Calculated properties

Compound; Space group; System; expt.; Functional; Result
AgScSe2; I-42d, No. 122; cell parameters taken from AgInSe2; -; HISS; calculated minimum direct energy gap 3.309 eV
Au2HgGeS2Se2; C2; -; -; hybrid DFT (HSE06); calculated minimum direct energy gap 2.768 eV
In2LiNaTe4; I-4, No. 82; -; -; DFT (LDA); calculated minimum direct energy gap 1.216 eV
Cu3S3SeV; R3m, No. 160; +1.5% axial strain along [11-20] at fixed cross-section; -; B3LYP; "calculated minimum direct energy gap 2.547 eV; E(ε) − E(0) 0.886 meV/atom; uniaxial tensile stress (negative in compression) 0.844 GPa"
CaCl2; P-3m1; -; CaCl2 (Pnnm): band gap = 10.5 eV (single crystal, XPS and quantum yield); r2SCAN+D3(BJ); calculated minimum direct energy gap 6.238 eV
NaAuBaTeSe; P2; -0.8% uniaxial strain along [010]; -; AM05; calculated minimum direct energy gap 2.394 eV
Cu2SrTe2; I4/mmm, No. 139; -; -; r2SCAN+D4; calculated minimum direct energy gap 0.774 eV
MgN4WZn2; I-42m, No. 121; -; -; M11; calculated minimum direct energy gap 8.926 eV